sodium nickel cobalt oxide NaNi$_{2}$CoO$_{6}$ in C2/m; r2SCAN+rVV10; K$_{0}$: 98 GPa
B2 VMn; r²SCAN; K$_{0}$: 89 GPa
potassium mercury oxide K$_{2}$HgO$_{2}$ in I4/mmm; r2SCAN+rVV10; K$_{0}$: 37 GPa
FeAsO$_{4}$ in P$\bar{4}$2$_{1}$m; r2SCAN+U; K$_{0}$: 217 GPa
lanthanum manganese germanide LaMn$_{2}$Ge$_{2}$ in I4/mmm; r²SCAN; K$_{0}$: 77 GPa
Cu$_{2}$Be intermetallic in P4$_{1}$22, no spin; r²SCAN; K$_{0}$: 147 GPa
La$_{4}$Pt$_{11}$Au$_{3}$ intermetallic in R$\bar{3}$m; r²SCAN; K$_{0}$: 161 GPa
uvarovite garnet Ca$_{3}$Cr$_{2}$Si$_{3}$O$_{12}$; r2SCAN+U; K$_{0}$: 161 GPa [experiment: bulk modulus 165.2 GPa (uvarovite)]